Simulation summary

CuH4NiO4 [P-1] by DFT (LDA) → maximum local spin moment 1.542 μ_B